First-principles data

## tetragonal lithium orthotitanate (No. 129)
HSE06 results
E_form: -2.32 eV atom⁻¹

## monoclinic boron phosphate (No. 7)
HSE06 results
theoretical minimum direct band gap: 9.41 eV

## tetragonal VMnNi2Sb2 (No. 115)
r2SCAN results
E_form: -0.32 eV atom⁻¹

## trigonal ZnAlS2Br (No. 156)
r2SCAN+rVV10 results
ionisation energy of a free-standing layer: 4.86 eV
work function difference ΔΦ between the two faces of a free-standing layer: 3.68 eV
theoretical E_g(monolayer) − E_g(bulk): -1.19 eV
areal magnetization of an isolated monolayer: 0 μB per nm²
E_exfol: 38.7 meV/Å²

## orthorhombic NaCo2O4 (No. 59), double counting: following, kelvin: 600
PBEsol+DMFT at 600 K, paramagnetic results
DMFT spectral gap in the paramagnetic state: 0.0 eV
DMFT mass enhancement: 1.8
largest screened local moment along one axis from paramagnetic DMFT: 0.5 μB
maximum root-mean-square z component of the instantaneous local moment in DMFT: 1.35 μB

## tetragonal MgBe5SiC4 (No. 111)
r2SCAN results
net spin moment: 0.00 μ_B/atom

## tetragonal AgBSe2 (No. 122)
r2SCAN results
cell volume per atom: 19.1 Å^3/atom

## orthorhombic SrRh (No. 63)
PBE results
net spin moment: 0.00 μ_B/atom

## orthorhombic LiNiSnO4 (No. 74)
r2SCAN+U results
net spin moment: 0.14 μ_B/atom

## triclinic CsTlSnSe3 (No. 2)
r2SCAN+rVV10 results
E_form: -0.75 eV atom⁻¹

## hexagonal Zr5MnGa3 (No. 193)
r2SCAN results
E_form: -0.46 eV atom⁻¹

## rhombohedral ZrNi2ZnSb2 (No. 160)
r2SCAN results
cell volume per atom: 18.2 Å^3/atom